Simulation summary

C4H7NO4 (P21) by r2SCAN+rVV10 -> mean phonon frequency (C) 924 cm-1, mean phonon frequency (H) 1726 cm-1, mean phonon frequency (O) 487 cm-1, mean phonon frequency (N) 736 cm-1
InPO4·H2O (P-1) by r2SCAN -> rms displacement along one axis at 298 K (In) 0.074 Å, rms displacement along one axis at 298 K (H) 0.171 Å, rms displacement along one axis at 298 K (P) 0.070 Å, rms displacement along one axis at 298 K (O) 0.102 Å
Bi3NbO7 (P-1, #2), hole-type charge carriers by HSE06 with spin–orbit coupling -> Seebeck coefficient at 600 K (doping 1e+18 per cm³) 690 μV/K, Seebeck coefficient at 600 K (doping 1e+19 per cm³) 492 μV/K, Seebeck coefficient at 600 K (doping 1e+20 per cm³) 296 μV/K, Seebeck coefficient at 600 K (doping 1e+21 per cm³) 112 μV/K
SrYCuTeS2 (Cmcm) by HSE06 with spin–orbit coupling -> undoped conductivity over relaxation time (900 K) 0.0013 ×10¹⁸ per Ω m s